DFT results

* Au3In4Sn2 [I-4m2], (100) surface, 9.3 Å film: HSEsol DOS near EF (about ±0.2 eV) 0.341 states/eV per atom
* trigonal U2N3 [P-3m1]: DFT (r2SCAN) DOS near EF (about ±0.2 eV) 0.491 states/eV per atom, spin polarization around the Fermi energy 100 %, maximum spin magnetic moment on a single atom 1.252 μ_B
* tetragonal RuPt2 [I4/mmm], (001)-oriented surface, 17.5 Å thick: hybrid DFT (HSE06) DOS near EF (about ±0.2 eV) 0.925 states/eV per atom
* rhombohedral Zr4CuC2N [R-3m], (11-20)-oriented surface, 8.2 Å thick: hybrid DFT (HSE06) DOS near EF (about ±0.2 eV) 0.311 states/eV per atom
* Zr2TaTe6 [C2/m], sheet, 2 layers: rev-vdW-DF2 DOS near EF (about ±0.2 eV) 0.485 states/eV per atom
* 2H-NbTe2 [P6_3/mmc], sheet, 3L: HISS DOS near EF (about ±0.2 eV) 0.776 states/eV per atom
* tetragonal MgLaYAg [P4mm], (110)-oriented surface, 10.6 Å thick: vdW-DF-C09 DOS near EF (about ±0.2 eV) 1.147 states/eV per atom
* tetragonal Ta3WRu2 [P4/mmm]: DFT (PBEsol) DOS near EF (about ±0.2 eV) 0.700 states/eV per atom, Voigt–Reuss–Hill shear modulus 94.15 GPa, Young's modulus (Voigt–Reuss–Hill average) 253.0 GPa, elastic stiffness c11 377.6 GPa, elastic stiffness c12 246.5 GPa, elastic stiffness c13 185.7 GPa
* CaTaIr [P4/nmm], (101) surface, 3.7 Å film: DFT (PBEsol) DOS near EF (about ±0.2 eV) 1.361 states/eV per atom
* hexagonal CrMo2CN2 [P-6m2], (11-20)-oriented surface, 4.2 Å thick: DFT (PBEsol) DOS near EF (about ±0.2 eV) 0.690 states/eV per atom
* tetragonal RhPd4Ni4 [I4/mmm], (100)-oriented surface, 7.9 Å thick: HSE12 (remark: doubtful: the cells may be in different spin or electronic states, so their differences needn't come from the stated change) DOS near EF (about ±0.2 eV) 0.181 states/eV per atom, spin polarization around the Fermi energy 8.64 %, maximum spin magnetic moment on a single atom 1.531 μ_B
* triclinic Ni2SeTe2 [P-1]: DFT (r2SCAN) DOS near EF (about ±0.2 eV) 0.600 states/eV per atom
* Zr2WVC4 [R3m], (11-20) surface, 4.7 Å film: HSE12s DOS near EF (about ±0.2 eV) 0.332 states/eV per atom
* BaIn3Bi, (100) film, thickness of about 7 Å, with substitution of the outermost In by Al: DFT (r2SCAN) (remark: doubtful) DOS near EF (about ±0.2 eV) 0.636 states/eV per atom
* tetragonal SrNi4Ga2 [I4/mcm], (101)-oriented surface, 5.2 Å thick: r2SCAN+rVV10 DOS near EF (about ±0.2 eV) 0.786 states/eV per atom
* tetragonal Ti2RuSi2 [P4/mbm], (100)-oriented surface, 12.3 Å thick: r2SCAN+rVV10 DOS near EF (about ±0.2 eV) 0.637 states/eV per atom
* Ba3Ag2Sn2, (001) film, about 8 Å thick (on the ordered crystal's own axes), with Si for the outermost Sn: HSEsol DOS near EF (about ±0.2 eV) 0.478 states/eV per atom
* tetragonal NpRh2Ge2 [I4/mmm]: DFT (LDA) DOS near EF (about ±0.2 eV) 2.181 states/eV per atom, spin polarization around the Fermi energy 78.28 %, maximum spin magnetic moment on a single atom 3.599 μ_B
* La3In2Ga2 [C2/m], (010) surface, 4.1 Å film: DFT (r2SCAN) DOS near EF (about ±0.2 eV) 1.041 states/eV per atom
* tetragonal SmNi2Si2 [I4/mmm]: DFT (r2SCAN) DOS near EF (about ±0.2 eV) 1.396 states/eV per atom, spin polarization around the Fermi energy 43.94 %, maximum spin magnetic moment on a single atom 5.223 μ_B
* trigonal Ta2N [P-31m], (10-11)-oriented surface, 10.0 Å thick: hybrid DFT (HSE06) DOS near EF (about ±0.2 eV) 0.414 states/eV per atom
* ordered Ba0.5Sr0.5Au2, (100) film, t_film ≈ 7 Å, surface ∥ parent {11-20}_hex, Cu replacing the outermost Au: DFT (PBEsol) DOS near EF (about ±0.2 eV) 0.393 states/eV per atom
* cubic ordered RuGe0.5Si0.5 [Fm-3m], (110)-oriented surface, 6.3 Å thick: DFT (r2SCAN) DOS near EF (about ±0.2 eV) 0.514 states/eV per atom
* hexagonal Sc3Pd2In3 [P-62m], (10-10)-oriented surface, 6.4 Å thick: DFT (r2SCAN) DOS near EF (about ±0.2 eV) 0.825 states/eV per atom
* tetragonal TbNi2P2 [I4/mmm], (100)-oriented surface, 5.7 Å thick: DFT (PBEsol) DOS near EF (about ±0.2 eV) 1.892 states/eV per atom, spin polarization around the Fermi energy -70.47 %, maximum spin magnetic moment on a single atom 5.918 μ_B
* orthorhombic CaIrInGa2Al [Pmma], (001)-oriented surface, 7.1 Å thick: DFT (r2SCAN) DOS near EF (about ±0.2 eV) 0.758 states/eV per atom
* Ti3In3Al2, (10-10) film, about 13 Å thick (on the ordered crystal's own axes): SOGGA DOS near EF (about ±0.2 eV) 0.747 states/eV per atom
* rhombohedral PdAu2 [R-3m]: r2SCAN+SOC DOS near EF (about ±0.2 eV) 0.418 states/eV per atom
* hexagonal ScAg3Zn2 [P6_3/mmc], (10-10)-oriented surface, 7.7 Å thick: r2SCAN+D3(BJ)-ATM DOS near EF (about ±0.2 eV) 0.532 states/eV per atom
* rhombohedral Ti2In2N [R-3m], (10-11)-oriented surface, 5.4 Å thick: DFT (r2SCAN) DOS near EF (about ±0.2 eV) 0.884 states/eV per atom
* monoclinic LaPtGe3 [P2/m], (100)-oriented surface, 17.0 Å thick: hybrid DFT (HSE06) DOS near EF (about ±0.2 eV) 0.290 states/eV per atom
* trigonal Mo2Zn [P-3m1]: hybrid DFT (HSE06) DOS near EF (about ±0.2 eV) 0.261 states/eV per atom, Fermi velocity averaged over the Fermi surface 7.011 10⁵ m/s